crystal & space group & method & remark & result \\
\hline
CaLu$_2$ZrS$_6$ & C2/c & r2SCAN+rVV10 & - & density 4.59 g/cc; energy relative to the most stable decomposition products 12 meV/atom; cohesive energy (E$_{coh}$) 5.79 eV per atom \\
K$_2$NH$_2$(20-1) surface & C2 & r2SCAN+rVV10 & perhaps lowered by a distortion & surface formation energy 0.14 J m-2 \\